Simulation summary

Formula  Case  Theory  Remark  Result
reaction iPr-amd* → CH3CH(CH3)NCCH3* + CH3CH(CH3)N* on Al-terminated NiAl(100)  iPr-amd: N,N'-diisopropylacetamidinate  optB88-vdW//rev-vdW-DF2  the same calculation in rev-vdW-DF2 missed its lab check  forward barrier Ea,fwd, referenced to the adsorbed reactant 0.13 eV
the reaction SiCl3OCH(CH3)2* → CH3CH(CH3)O* + SiCl3* on Si/Ti-terminated Ti5Si3(0001)  -  optB88-vdW//rev-vdW-DF2  the same calculation in rev-vdW-DF2 missed its lab check; the program warned about an electronic state; only an estimate, as no saddle converged  forward barrier Ea,fwd, referenced to the adsorbed reactant 0.95 eV; apparent activation energy relative to the gas-phase reactant -1.66 eV